Simulation summary

crystal & space group & case & theory & result \\
\hline
hexagonal YSc$_2$ & #191 & (11$\bar{2}$2) facet & r2SCAN & electron work function 3.2 eV \\
Pb2HfO4 & P42/mbc & - & r2SCAN & crystal density 8.64 g cm⁻³; energy above the convex hull of competing phases 16 meV atom⁻¹; E$_{coh}$ per atom 5.66 eV/atom \\
Ag3F & P63/mcm & - & r2SCAN+D3 & average volume per atom 15 A^3/atom \\
monoclinic NaGeSiN$_3$ & #9 & - & r2SCAN+rVV10 & average volume per atom 11 A^3/atom \\
cubic WMoRe$_2$ & #225 & - & LDA & net magnetization 0.0 μB/atom \\
monoclinic CoNi$_9$ & #4 & (001) facet & r2SCAN & ΔE$_{ads}$ of undissociated H$_2$O at the r²SCAN level -0.53 eV \\
hexagonal Pd$_2$Ta$_5$N$_4$ & #194 & non-spin-polarized & r2SCAN & formation energy from the elements -1.0 eV/atom \\
hexagonal BeGeO$_3$ & #185 & - & r2SCAN, without spin-orbit coupling, over all directions & electron band mass 0.41 m_e \\
Ra3SnO & Imma & - & HSE06 & crystal density 7.52 g cm⁻³; energy above the convex hull of competing phases -34 meV atom⁻¹ \\
monoclinic K$_2$Dy$_4$Cu$_4$S$_9$ & #12 & (101) facet & r2SCAN & surface formation energy 0.6 J/m^2 \\
Ca5Mg4N6 & C2/m & - & r2SCAN & average volume per atom 14 A^3/atom \\
rhombohedral CsRbNi$_9$In$_{11}$ & #160 & - & r2SCAN+rVV10 & crystal density 6.71 g cm⁻³; energy above the convex hull of competing phases 63 meV atom⁻¹; E$_{coh}$ per atom 3.57 eV/atom; D(E$_F$) 0.40 per eV per atom \\
tetragonal K$_2$Cu$_6$P$_5$ & #139 & - & r2SCAN & net magnetization 0.0 μB/atom \\
trigonal TaFeIr$_2$Al$_2$ & #164 & - & r2SCAN & net magnetization 0.0 μB/atom \\
β-copper(I) thiocyanate & #160 & - & HSE06 & net magnetization 0.0 μB/atom \\
tetragonal ScCoGa$_4$Ge & #123 & - & r2SCAN & average volume per atom 16 A^3/atom \\